First-principles data

Within DFT-HSE06, the complex formed by a silicon dopant on an aluminum site and a germanium dopant on an aluminum site in 2H-AlN (charge +1, spin 1/2, about Cs symmetry, nucleus: Al with 4 N at 1.88 to 1.90 Å, 3.13 Å from the atom with the most spin, mean of 2 alike) (remark: this charge is never the stable one) is found to have a ²⁷Al nuclear quadrupole coupling constant (NQCC) of -2.93 MHz, an EFG asymmetry parameter η of 0.75, a spin density integrated over the atom's Voronoi cell of 0.004 electrons, a s-orbital spin population in the atom's PAW sphere of -0.001 electrons and a N_p↑ − N_p↓ in the atom's PAW sphere of -0.002 electrons.